Relaxed structures from a DFT study of an In vacancy near the interface of HfO2 on In-terminated InAs(001)

They can include metastable forms and reference structures, such as a clean host or a free molecule. Learned potentials proposed many of the starting structures, and made any amorphous part.

A periodic cell (As40H2Hf42In47O95, charge -3), relaxed in r2SCAN:
226
Lattice="12.2171 0 0 0 12.2171 0 -0.5656 0.4822 28.2393" pbc="T T T"
O 1.105 0.66 0.048
In 5.727 9.611 0.011
In 12.116 9.256 0.217
In 5.911 3.252 0.308
In 8.666 6.936 0.393
In 0.356 2.647 0.53
In 9.315 11.952 0.534
In 2.664 6.424 0.861
In 2.913 12.134 0.941
As 7.452 4.887 1.715
As 10.504 1.66 1.831
As 10.701 7.623 1.813
As 7.377 10.774 1.81
As 4.483 7.999 1.874
As 4.583 1.626 1.991
As 1.081 4.688 2.027
As 1.266 10.565 2.137
In 9.097 9.2 3.196
In 2.91 3.254 3.274
In 9.087 3.412 3.337
In 5.936 6.324 3.345
In 12.006 0.106 3.426
In 6.056 0.109 3.49
In 2.867 9.153 3.654
As 10.77 4.983 4.632
As 1.163 7.458 4.713
As 1.382 1.691 4.856
As 7.578 1.754 4.87
As 4.401 4.773 4.872
As 7.537 7.789 4.864
As 10.471 10.763 4.896
As 4.465 10.822 4.981
In 11.988 3.296 6.243
In 5.951 3.23 6.346
In 9.088 6.152 6.267
In -0.091 9.166 6.264
In 9.019 0.143 6.399
In 2.872 0.159 6.389
In 2.797 6.291 6.362
In 6.017 9.278 6.426
As 4.39 1.72 7.905
As 10.589 1.682 7.868
As 1.313 4.729 7.936
As 7.464 4.773 7.884
As 4.418 7.755 7.904
As 10.518 7.754 7.876
As 1.372 10.76 7.863
As 7.517 10.826 7.981
In 9.03 3.228 9.315
In 2.852 3.237 9.433
In -0.181 6.3 9.449
In 5.927 6.263 9.439
In 2.912 9.282 9.428
In -0.154 12.291 9.351
In 5.897 12.365 9.38
In 9.049 9.234 9.462
As 7.48 1.711 10.806
As 1.303 1.651 10.9
As 4.332 4.818 11
As 10.44 4.79 10.953
As 1.357 7.825 11.043
As 7.442 7.767 11.033
As 10.673 10.7 10.974
As 4.448 10.799 10.965
In 8.969 12.254 12.173
In 6.01 3.299 12.307
In 11.95 3.187 12.363
In 2.855 12.345 12.365
In 2.817 6.323 12.628
In 8.95 6.263 12.592
In 5.984 9.339 12.592
In 0.004 9.354 12.746
As 4.514 1.672 13.675
As 10.236 1.692 13.726
As 7.748 10.799 13.942
As 1.252 4.588 14.018
As 7.345 4.697 14.132
As 10.592 7.661 14.167
As 4.307 7.958 14.177
As 1.53 11.068 14.237
In 6.024 12.357 15.119
In 3.097 3.164 15.233
In 11.836 0.44 15.303
In 8.53 2.736 15.485
In 11.533 5.551 15.511
In 5.6 6.104 15.497
In 9.425 9.428 15.723
In 3.233 9.732 15.938
O 11.081 10.803 16.019
O 10.076 4.153 16.122
O 3.917 4.914 16.062
O 5.155 10.825 16.225
O 6.681 1.704 16.45
O 2.719 1.716 16.615
O -0.148 2.017 16.783
H 8.202 9.317 16.933
O 9.42 1.722 17.171
O 1.56 9.265 17.302
O 8.417 6.551 17.648
O 10.888 8.365 17.558
O 11.782 5.383 17.687
O 5.603 6.357 17.651
Hf -0.269 10.134 17.727
Hf 10.703 3.242 17.826
O 4.115 9.072 17.809
Hf 1.446 1.706 18.03
Hf 3.851 5.307 18.072
Hf 5.662 10.386 18.184
Hf 5.827 1.83 18.278
O 4.688 3.378 18.295
O 0.781 11.956 18.277
O 2.265 3.939 18.547
Hf 10.225 6.735 18.494
O 7.512 11.421 18.497
O 4.885 12.306 18.498
O 10.104 10.903 18.57
O 2.282 6.563 18.695
Hf 9.067 0.51 18.779
Hf 7.067 6.828 18.999
O 6.895 8.908 18.985
O 9.739 4.613 19.144
Hf 2.559 8.699 19.085
O 0.1 3.107 19.201
O 7.545 2.046 19.262
Hf 0.748 5.178 19.448
O 10.019 2.14 19.634
O 2.596 1.32 19.678
O 0.449 9.629 19.663
Hf 8.626 9.978 19.71
O 2.883 10.617 19.749
O 9.007 7.794 19.847
O 4.344 5.135 20.04
O 11.741 6.885 19.962
O 7.217 5.086 20.053
Hf 3.454 3.238 20.247
O 4.318 7.947 20.183
O 5.32 10.479 20.247
Hf 8.454 3.522 20.32
O 5.038 1.916 20.423
Hf 1.202 11.506 20.421
Hf 4.222 12.154 20.474
O 11.728 12.555 20.558
O 9.004 11.861 20.679
O 2.122 4.933 20.984
Hf 11.527 2.401 21.109
O 1.815 7.888 21.103
O 10.206 9.556 21.207
Hf -0.086 8.444 21.273
O -0.311 4.567 21.385
Hf 3.437 6.54 21.405
O 6.856 7.329 21.449
Hf 5.6 8.936 21.512
O 7.659 9.792 21.682
O 1.226 2.548 21.815
O 2.624 12.193 21.826
O 5.79 12.366 21.913
O 6.957 3.309 22.021
O 9.709 3.262 21.976
O 8.85 5.876 22.027
Hf 8.855 7.985 22.014
O 0.374 10.46 22.15
Hf 10.537 11.546 22.072
O 3.727 2.944 22.278
Hf 6.872 5.327 22.323
O 4.964 5.642 22.48
Hf 5.496 1.975 22.614
O 10.836 7.469 22.636
O 11.173 1.197 22.701
Hf 10.53 5.118 22.823
O 4.196 8.086 22.775
Hf 1.383 4.511 22.889
Hf 2.296 1.482 23.248
Hf 7.135 11.44 23.23
O 2.7 5.924 23.299
O 5.576 10.11 23.252
O 8.982 12.343 23.275
O 0.047 5.65 23.85
Hf 9.799 1.96 23.981
O 8.576 8.113 23.961
O 10.775 10.657 24.003
O 4.082 1.062 24.057
O 6.672 1.065 24.122
O 11.052 3.532 24.135
O 0.972 0.432 24.318
O 1.844 3.197 24.302
O 6.772 5.394 24.313
Hf 4.517 6.176 24.413
Hf 0.651 10.596 24.397
O 9.78 5.781 24.641
Hf 4.214 9.274 24.575
O 0.346 8.584 24.714
O 2.69 10.598 24.74
O 8.329 3.048 24.847
Hf 10.565 7.826 24.819
O 7.809 10.6 24.991
O 5.731 7.847 25.061
O 3.156 7.664 25.281
O 4.089 4.568 25.378
O 10.616 0.978 25.516
Hf 7.44 8.64 25.721
Hf 11.498 4.789 25.773
Hf 9.702 11.222 25.782
Hf 8.203 4.905 25.896
Hf 7.02 1.834 25.987
O 5.039 10.439 26.041
Hf 3.904 12.27 26.002
O 9.711 9.135 26.068
O 1.318 5.324 26.228
Hf 1.311 7.362 26.161
O 0.021 11.137 26.244
Hf 0.355 0.993 26.292
O 2.422 1.468 26.333
Hf 2.525 3.682 26.281
O 11.486 6.812 26.266
O 0.204 3.095 26.615
O 8.05 6.812 26.571
O 8.259 0.517 26.691
O 5.288 1.245 26.686
O 9.886 4.423 26.883
O 6.87 3.649 26.963
H 2.814 6.708 27.477
O 6.912 8.945 27.648
O 0.942 8.421 27.794
O 10.079 11.169 27.777
O 3.49 11.492 27.84
O 3.413 4.001 27.955

A periodic cell (As40H2Hf42In47O95, charge -2, net moment 1 μB), relaxed in r2SCAN:
226
Lattice="12.2171 0 0 0 12.2171 0 -0.5656 0.4822 28.2393" pbc="T T T"
In 12.188 9.359 0.021
O 1.097 0.682 0.078
In 5.914 3.276 0.287
In 8.715 6.943 0.394
In 0.331 2.671 0.522
In 9.319 11.974 0.466
In 2.667 6.416 0.823
In 2.924 12.155 0.924
As 7.467 4.903 1.705
As 10.779 7.748 1.721
As 10.498 1.659 1.819
As 4.514 7.971 1.829
As 7.393 10.8 1.778
As 4.6 1.641 1.972
As 1.079 4.709 2.021
As 1.254 10.569 2.09
In 9.114 9.219 3.139
In 2.903 3.249 3.234
In 9.101 3.428 3.311
In 5.963 6.338 3.343
In 12.021 0.116 3.402
In 6.089 0.14 3.465
In 2.979 9.267 3.522
As 10.779 4.997 4.621
As 1.385 1.698 4.836
As 4.421 4.747 4.835
As 7.566 7.81 4.838
As 7.595 1.782 4.859
As 10.434 10.808 4.861
As 1.422 7.752 5.016
As 4.508 10.864 4.983
In 11.965 3.28 6.218
In 9.073 6.139 6.246
In 5.958 3.221 6.347
In 2.871 0.174 6.375
In 8.999 0.166 6.404
In 6.039 9.279 6.41
In 11.965 9.289 6.372
In 2.893 6.134 6.462
As 4.388 1.72 7.903
As 10.583 1.686 7.871
As 7.457 4.776 7.881
As 10.477 7.725 7.898
As 4.431 7.769 7.903
As 1.384 10.781 7.875
As 1.275 4.689 7.954
As 7.513 10.831 7.981
In 9.022 3.233 9.319
In 2.905 9.274 9.441
In -0.165 12.304 9.369
In 5.891 12.366 9.386
In 2.85 3.22 9.451
In -0.181 6.306 9.47
In 5.93 6.26 9.451
In 9.028 9.238 9.483
As 7.474 1.711 10.805
As 1.297 1.648 10.917
As 4.324 4.818 11
As 10.432 4.79 10.955
As 7.431 7.766 11.046
As 10.667 10.699 10.976
As 4.441 10.798 10.965
As 1.352 7.825 11.052
In 8.956 12.249 12.178
In 6.003 3.296 12.311
In 11.936 3.187 12.375
In 2.846 12.335 12.379
In 2.809 6.316 12.641
In 8.94 6.257 12.604
In 5.973 9.34 12.605
In -0.009 9.353 12.76
As 4.509 1.666 13.676
As 10.223 1.686 13.729
As 7.747 10.789 13.947
As 1.245 4.581 14.023
As 7.339 4.688 14.136
As 10.584 7.653 14.173
As 4.296 7.956 14.18
As 1.514 11.064 14.247
In 6.021 12.349 15.119
In 3.092 3.155 15.239
In 11.816 0.438 15.315
In 8.519 2.721 15.498
In 11.521 5.538 15.516
In 5.594 6.099 15.494
In 9.427 9.404 15.755
In 3.222 9.731 15.945
O 11.064 10.804 16.036
O 10.063 4.141 16.127
O 3.907 4.913 16.053
O 5.15 10.817 16.222
O 6.68 1.699 16.448
O 2.705 1.704 16.613
O -0.158 2.017 16.783
H 8.165 9.325 16.929
O 9.414 1.704 17.186
O 1.546 9.265 17.307
O 5.594 6.355 17.645
O 8.41 6.552 17.646
O 10.864 8.37 17.554
O 11.771 5.38 17.686
Hf -0.278 10.136 17.74
Hf 10.692 3.235 17.833
O 4.105 9.072 17.811
Hf 1.434 1.703 18.031
Hf 3.839 5.307 18.064
Hf 5.658 10.382 18.183
Hf 5.821 1.829 18.278
O 4.678 3.375 18.284
O 0.761 11.955 18.285
O 2.253 3.936 18.538
Hf 10.216 6.733 18.497
O 7.506 11.417 18.525
O 4.879 12.303 18.49
O 10.095 10.903 18.604
O 2.27 6.559 18.693
Hf 9.061 0.508 18.806
Hf 7.056 6.823 18.995
O 6.885 8.903 18.998
O 9.731 4.612 19.145
Hf 2.549 8.693 19.087
O 0.09 3.101 19.206
O 7.538 2.046 19.267
Hf 0.738 5.173 19.448
O 10.009 2.14 19.643
O 2.585 1.322 19.678
O 0.436 9.621 19.671
Hf 8.614 9.974 19.728
O 2.866 10.616 19.745
O 9.001 7.795 19.851
O 4.335 5.134 20.029
O 11.733 6.882 19.962
O 7.208 5.086 20.052
Hf 3.449 3.238 20.233
O 4.306 7.937 20.179
O 5.3 10.472 20.241
Hf 8.446 3.523 20.326
O 5.03 1.915 20.413
Hf 1.187 11.499 20.431
Hf 4.205 12.149 20.461
O 11.712 12.544 20.575
O 8.984 11.865 20.733
O 2.115 4.918 20.982
Hf 11.511 2.398 21.116
O 1.809 7.879 21.108
O 10.194 9.55 21.231
Hf -0.09 8.435 21.281
O -0.318 4.563 21.388
Hf 3.429 6.527 21.403
O 6.849 7.32 21.453
Hf 5.588 8.925 21.5
O 7.644 9.784 21.686
O 1.199 2.533 21.835
O 2.613 12.188 21.825
O 5.779 12.362 21.89
O 6.945 3.306 22.014
O 9.701 3.261 21.984
O 8.847 5.867 22.026
Hf 8.849 7.97 22.016
Hf 10.542 11.531 22.097
O 0.368 10.453 22.159
O 3.704 2.932 22.266
Hf 6.865 5.322 22.323
O 4.955 5.617 22.475
Hf 5.48 1.974 22.593
O 10.831 7.456 22.641
O 11.14 1.191 22.707
Hf 10.526 5.11 22.826
O 4.203 8.066 22.772
Hf 1.379 4.497 22.89
O 5.557 10.116 23.234
Hf 7.121 11.431 23.182
Hf 2.284 1.47 23.251
O 2.696 5.911 23.299
O 9.002 12.281 23.394
O 0.047 5.641 23.854
Hf 9.806 1.956 24.015
O 8.574 8.103 23.963
O 10.81 10.642 24.037
O 4.074 1.058 24.056
O 6.669 1.072 24.081
O 11.055 3.524 24.145
O 0.957 0.423 24.334
O 1.845 3.188 24.308
O 6.765 5.398 24.314
Hf 4.518 6.16 24.408
Hf 0.681 10.586 24.421
O 9.78 5.776 24.644
Hf 4.226 9.263 24.567
O 0.352 8.574 24.704
O 2.714 10.6 24.715
O 8.323 3.059 24.836
Hf 10.563 7.825 24.816
O 7.742 10.571 24.971
O 5.729 7.835 25.062
O 3.161 7.655 25.266
O 4.091 4.555 25.381
O 10.633 0.958 25.531
Hf 7.434 8.617 25.724
Hf 9.606 11.229 25.685
Hf 11.5 4.787 25.775
Hf 6.978 1.853 25.945
Hf 8.208 4.903 25.893
O 9.699 9.154 26.049
O 5.032 10.428 26.045
Hf 3.892 12.258 25.993
Hf 1.323 7.346 26.131
O 1.319 5.312 26.226
Hf 0.354 0.978 26.321
Hf 2.525 3.67 26.282
O 11.486 6.813 26.263
O 0.171 11.098 26.326
O 2.415 1.459 26.352
O 8.216 0.538 26.637
O 0.205 3.092 26.625
O 8.066 6.807 26.58
O 5.266 1.249 26.67
O 6.857 3.659 26.95
O 9.887 4.415 26.888
H 2.837 6.695 27.455
O 6.926 8.937 27.656
O 10.078 11.232 27.675
O 0.982 8.421 27.757
O 3.498 11.489 27.845
O 3.407 4.013 27.96
In 5.18 10.105 28.232

A periodic cell (As40H2Hf42In47O95, charge -1), relaxed in r2SCAN:
226
Lattice="12.2171 0 0 0 12.2171 0 -0.5656 0.4822 28.2393" pbc="T T T"
O 0.843 0.701 0.016
O 2.979 3.506 0.06
In 12.186 9.416 0.097
In 11.968 2.676 0.221
In 6.176 3.301 0.388
In 8.791 7.042 0.355
In 9.278 11.921 0.476
In 2.841 0.094 0.7
In 2.699 6.745 0.832
As 1.787 4.234 1.197
As 7.549 5.047 1.744
As 10.836 7.725 1.745
As 4.607 1.704 1.807
As 7.4 10.744 1.802
As 10.336 1.636 1.9
As 4.542 8.13 1.936
As 1.342 10.689 2.041
In 9.185 9.218 3.195
In 12.042 0.145 3.362
In 6.098 0.181 3.376
In 2.999 3.198 3.36
In 9.048 3.475 3.427
In 5.946 6.387 3.371
In 2.869 9.304 3.662
As 10.814 5.034 4.594
As 1.192 7.549 4.662
As 1.367 1.734 4.844
As 7.576 7.849 4.846
As 7.536 1.796 4.867
As 4.404 4.835 4.872
As 10.508 10.831 4.869
As 4.501 10.953 4.933
In 11.996 3.367 6.259
In 9.135 6.218 6.252
In -0.074 9.221 6.254
In 2.891 0.223 6.398
In 9.027 0.188 6.38
In 5.943 3.281 6.375
In 2.789 6.378 6.354
In 6.04 9.365 6.388
As 10.599 1.724 7.845
As 1.394 10.805 7.845
As 4.394 1.771 7.921
As 1.336 4.789 7.924
As 7.502 4.824 7.852
As 4.448 7.822 7.862
As 10.548 7.803 7.866
As 7.535 10.876 7.966
In 9.041 3.265 9.309
In -0.143 12.329 9.34
In 5.91 0.185 9.384
In 2.856 3.289 9.447
In 5.948 6.313 9.409
In 2.933 9.321 9.417
In -0.17 6.338 9.455
In 9.059 9.272 9.454
As 7.493 1.748 10.799
As 1.309 1.686 10.893
As 10.451 4.818 10.948
As 4.358 4.864 10.982
As 7.458 7.795 11.02
As 1.379 7.857 11.029
As 10.689 10.731 10.959
As 4.461 10.83 10.962
In 8.987 12.287 12.16
In 6.016 3.328 12.306
In 11.953 3.21 12.367
In 2.855 12.37 12.361
In 2.828 6.347 12.622
In 8.956 6.285 12.593
In 5.987 9.348 12.585
In 0.014 9.369 12.74
As 4.513 1.699 13.67
As 10.247 1.706 13.732
As 7.742 10.835 13.919
As 1.262 4.611 14.017
As 7.351 4.713 14.139
As 10.601 7.677 14.168
As 4.321 7.963 14.181
As 1.54 11.075 14.233
In 6.006 12.367 15.116
In 3.092 3.176 15.243
In 11.839 0.43 15.299
In 8.534 2.743 15.487
In 11.538 5.557 15.518
In 5.594 6.098 15.512
In 9.396 9.472 15.665
In 3.234 9.724 15.941
O 11.079 10.798 16.03
O 10.091 4.147 16.131
O 3.916 4.912 16.104
O 5.162 10.817 16.223
O 6.672 1.707 16.454
O 2.738 1.73 16.637
O -0.146 1.992 16.797
H 8.234 9.308 16.933
O 9.41 1.716 17.183
O 1.569 9.249 17.308
O 10.903 8.345 17.591
O 11.787 5.363 17.708
O 5.609 6.344 17.674
O 8.421 6.526 17.663
Hf -0.27 10.103 17.724
Hf 10.709 3.226 17.829
O 4.122 9.057 17.819
Hf 1.45 1.685 18.039
Hf 3.867 5.303 18.109
Hf 5.676 10.367 18.173
Hf 5.826 1.819 18.276
O 4.699 3.379 18.347
O 0.795 11.933 18.289
Hf 10.231 6.713 18.499
O 7.524 11.4 18.509
O 4.893 12.289 18.5
O 2.278 3.927 18.594
O 10.116 10.899 18.594
O 2.277 6.543 18.704
Hf 9.072 0.497 18.786
Hf 7.075 6.808 19.012
O 6.905 8.886 18.989
Hf 2.569 8.668 19.086
O 0.106 3.081 19.21
O 9.73 4.588 19.157
O 7.537 2.023 19.275
Hf 0.756 5.161 19.461
O 10.019 2.119 19.644
O 2.588 1.293 19.697
O 0.459 9.602 19.671
Hf 8.638 9.959 19.704
O 2.89 10.584 19.767
O 9.007 7.766 19.865
O 11.736 6.858 19.985
O 4.347 5.127 20.105
O 7.211 5.073 20.097
O 4.316 7.897 20.195
O 5.326 10.451 20.239
Hf 3.461 3.228 20.265
Hf 8.445 3.503 20.321
O 5.029 1.892 20.446
Hf 1.205 11.487 20.404
Hf 4.221 12.122 20.462
O 11.725 12.53 20.564
O 8.992 11.844 20.714
O 2.118 4.936 21.036
Hf 11.525 2.376 21.105
O 1.813 7.844 21.139
O 10.207 9.536 21.216
Hf -0.079 8.416 21.273
O -0.315 4.531 21.378
Hf 3.446 6.523 21.472
O 6.847 7.306 21.477
Hf 5.59 8.911 21.501
O 7.661 9.771 21.682
O 1.224 2.536 21.846
O 2.629 12.167 21.835
O 5.775 12.325 21.911
O 9.697 3.231 21.982
O 6.942 3.293 22.041
Hf 8.848 7.966 22.008
O 8.835 5.856 22.067
Hf 10.552 11.513 22.07
O 0.378 10.45 22.159
O 3.725 2.937 22.309
Hf 6.867 5.303 22.359
Hf 5.493 1.949 22.597
O 4.978 5.659 22.601
O 10.823 7.449 22.643
O 11.187 1.166 22.706
Hf 10.539 5.107 22.789
O 4.151 8.117 22.76
Hf 1.392 4.466 22.914
Hf 2.305 1.442 23.227
Hf 7.148 11.402 23.16
O 5.604 10.072 23.262
O 2.744 5.825 23.409
O 9.017 12.283 23.351
O 0.053 5.657 23.809
Hf 9.803 1.952 23.95
O 8.575 8.066 23.968
O 10.798 10.601 24.014
O 4.072 1.045 24.086
O 6.698 1.062 24.075
O 11.087 3.519 24.089
O 1.889 3.162 24.361
O 6.784 5.298 24.394
Hf 0.679 10.57 24.382
O 1.016 12.626 24.35
Hf 4.515 6.083 24.561
Hf 4.226 9.229 24.553
O 9.801 5.733 24.668
O 0.368 8.56 24.687
O 2.71 10.554 24.728
Hf 10.564 7.831 24.808
O 8.375 3.04 24.876
O 7.772 10.557 24.952
O 5.725 7.775 25.058
O 3.183 7.62 25.299
O 10.603 0.956 25.499
Hf 11.545 4.803 25.699
Hf 7.434 8.61 25.693
Hf 9.631 11.206 25.69
O 4.113 4.58 25.791
Hf 7.005 1.813 25.942
Hf 8.252 4.889 25.901
O 5.047 10.418 26.03
Hf 3.909 12.219 25.985
O 1.327 5.323 26.115
Hf 1.319 7.358 26.121
O 9.686 9.13 26.051
Hf 0.293 0.949 26.286
Hf 2.422 3.613 26.328
O 11.496 6.815 26.254
O 0.091 11.083 26.274
O 2.403 1.423 26.51
O 0.199 3.085 26.507
O 8.215 0.49 26.641
O 8.084 6.787 26.579
O 5.28 1.23 26.654
O 6.96 3.61 27.008
O 9.999 4.339 26.956
H 2.808 6.689 27.485
O 6.942 8.955 27.622
O 0.974 8.487 27.73
O 10.061 11.213 27.688
O 3.501 11.478 27.835
In 5.189 10.119 28.227

A periodic cell (As40H2Hf42In47O95, charge -1), relaxed in r2SCAN:
226
Lattice="12.2171 0 0 0 12.2171 0 -0.5656 0.4822 28.2393" pbc="T T T"
In 5.651 9.581 -0.001
In 11.876 2.607 0.207
In 5.885 3.322 0.256
In 8.599 6.901 0.444
In 9.186 11.775 0.423
In 2.84 0.124 0.726
In 2.357 6.634 1.075
As 10.541 8.249 1.579
As 7.352 4.962 1.746
As 10.294 1.431 1.842
As 7.234 10.796 1.802
As 4.567 1.688 1.919
As 4.438 7.979 1.895
As 0.881 4.359 2.033
As 1.338 10.712 2.084
In 8.984 3.349 3.123
In 11.983 0.077 3.442
In 2.949 3.164 3.371
In 11.823 6.976 3.421
In 8.802 9.316 3.397
In 6.064 0.261 3.491
In 5.958 6.458 3.494
In 3.044 9.442 3.579
As 11.364 4.479 3.92
As 1.476 1.541 4.856
As 7.58 1.906 4.903
As 4.387 4.798 4.86
As 10.424 10.813 4.928
As 7.76 7.558 5.04
As 1.414 7.941 5.019
As 4.64 10.892 5.05
In 0.053 3.203 6.288
In 9.012 0.235 6.418
In 6.19 9.195 6.394
In 2.989 0.125 6.487
In 6.024 3.425 6.491
In 2.889 6.265 6.453
In 11.913 9.306 6.586
As 7.663 5.097 7.68
As 10.29 7.565 7.705
As 10.57 1.829 7.833
As 4.433 1.799 7.916
As 4.46 7.824 7.907
As 1.383 10.846 7.942
As 1.299 4.823 7.97
As 7.545 10.868 7.974
In 8.939 3.429 9.233
In -0.171 0.204 9.367
In 5.922 0.186 9.389
In 6.007 6.236 9.372
In 11.914 6.447 9.423
In 9.117 9.204 9.391
In 2.871 3.29 9.459
In 2.923 9.302 9.463
As 7.519 1.78 10.752
As 1.307 1.725 10.921
As 10.436 4.831 10.945
As 10.676 10.74 10.925
As 4.361 4.877 10.983
As 1.35 7.837 11.031
As 7.448 7.805 10.997
As 4.459 10.838 10.964
In 8.981 12.302 12.122
In 6.02 3.319 12.284
In 11.928 3.241 12.378
In 2.847 12.369 12.361
In 2.811 6.337 12.623
In 8.941 6.303 12.573
In 5.984 9.335 12.568
In 0 9.384 12.72
As 4.514 1.696 13.659
As 10.241 1.698 13.726
As 7.726 10.856 13.886
As 1.243 4.62 14.034
As 7.353 4.706 14.125
As 10.581 7.694 14.16
As 4.313 7.96 14.173
As 1.531 11.072 14.232
In 5.993 12.361 15.114
In 3.079 3.163 15.224
In 11.833 0.426 15.294
In 8.526 2.731 15.481
In 11.508 5.572 15.517
In 5.593 6.089 15.491
In 9.36 9.509 15.618
In 3.232 9.716 15.934
O 11.057 10.806 16.042
O 10.077 4.14 16.134
O 3.915 4.898 16.079
O 5.164 10.808 16.229
O 6.672 1.693 16.455
O 2.721 1.713 16.615
O -0.157 1.99 16.795
H 8.243 9.32 16.923
O 9.402 1.701 17.191
O 1.56 9.254 17.309
O 10.91 8.333 17.612
O 11.774 5.364 17.706
O 5.602 6.333 17.663
O 8.417 6.523 17.668
Hf -0.291 10.093 17.724
Hf 10.698 3.218 17.824
O 4.119 9.044 17.819
Hf 1.445 1.687 18.026
Hf 3.857 5.287 18.079
Hf 5.669 10.355 18.18
Hf 5.825 1.807 18.274
O 4.687 3.359 18.325
O 0.779 11.936 18.299
Hf 10.223 6.71 18.513
O 7.516 11.395 18.534
O 4.892 12.277 18.502
O 2.264 3.912 18.561
O 10.105 10.887 18.62
O 2.278 6.534 18.705
Hf 9.067 0.489 18.796
Hf 7.063 6.803 19.004
O 6.905 8.879 18.988
Hf 2.559 8.668 19.077
O 0.093 3.08 19.213
O 9.728 4.578 19.162
O 7.535 2.019 19.277
Hf 0.747 5.148 19.446
O 2.589 1.286 19.682
O 10.013 2.108 19.653
O 0.448 9.602 19.674
Hf 8.624 9.954 19.726
O 2.888 10.578 19.756
O 9.003 7.769 19.878
O 11.733 6.84 19.997
O 4.338 5.115 20.066
O 7.216 5.073 20.096
Hf 3.454 3.215 20.24
O 4.315 7.909 20.212
Hf 8.445 3.494 20.325
O 5.324 10.439 20.255
O 5.029 1.888 20.44
Hf 1.202 11.484 20.389
Hf 4.221 12.114 20.463
O 11.713 12.51 20.589
O 8.983 11.843 20.748
O 2.114 4.904 21.004
Hf 11.513 2.366 21.11
O 1.814 7.847 21.126
O 10.198 9.529 21.241
Hf -0.082 8.404 21.269
O -0.32 4.521 21.406
Hf 3.432 6.502 21.43
O 6.852 7.308 21.493
Hf 5.578 8.899 21.529
O 7.644 9.766 21.713
O 1.21 2.511 21.819
O 2.625 12.155 21.822
O 5.777 12.333 21.91
O 9.69 3.227 21.998
O 6.945 3.286 22.039
Hf 8.854 7.959 22.031
O 8.856 5.856 22.063
Hf 10.551 11.5 22.086
O 0.381 10.427 22.173
O 3.705 2.921 22.289
Hf 6.879 5.304 22.34
O 4.975 5.615 22.53
Hf 5.483 1.958 22.596
O 11.147 1.162 22.714
O 10.84 7.453 22.675
Hf 10.532 5.082 22.822
O 4.175 8.048 22.815
Hf 1.391 4.454 22.895
Hf 2.299 1.438 23.211
Hf 7.119 11.391 23.163
O 2.705 5.87 23.341
O 5.548 10.092 23.267
O 9.01 12.226 23.429
O 0.051 5.617 23.838
Hf 9.782 1.938 23.976
O 8.579 8.045 23.99
O 10.822 10.588 24.043
O 4.061 1.036 24.085
O 6.684 1.065 24.08
O 11.056 3.495 24.142
O 1.826 3.13 24.325
O 1.004 12.603 24.321
O 6.832 5.341 24.359
Hf 0.705 10.552 24.368
Hf 4.504 6.114 24.453
Hf 4.231 9.213 24.596
O 9.809 5.731 24.7
O 2.719 10.541 24.715
Hf 10.57 7.807 24.832
O 0.376 8.556 24.771
O 8.352 3.033 24.889
O 7.719 10.519 24.965
O 5.743 7.786 25.078
O 4.133 4.476 25.398
O 3.183 7.599 25.405
O 10.612 0.947 25.509
Hf 9.579 11.194 25.626
Hf 11.569 4.787 25.723
Hf 7.451 8.574 25.744
Hf 6.964 1.826 25.949
Hf 8.223 4.871 25.9
O 9.672 9.121 26.043
Hf 3.883 12.225 25.988
O 1.365 5.315 26.144
O 5.012 10.407 26.073
Hf 0.327 1.001 26.247
Hf 1.313 7.351 26.212
Hf 2.527 3.644 26.29
O 11.506 6.786 26.295
O 0.214 11.112 26.305
O 2.41 1.441 26.477
O 8.182 0.484 26.616
O 0.238 3.115 26.611
O 8.088 6.757 26.637
O 5.256 1.215 26.68
O 6.875 3.643 26.977
O 10 4.298 26.969
O 10.059 11.191 27.624
O 6.891 8.911 27.675
H 2.427 6.433 27.803
O 0.921 8.488 27.826
O 3.429 11.472 27.835
O 3.364 4.063 27.972
O 0.276 1.128 28.233
In -0.391 10.147 28.195
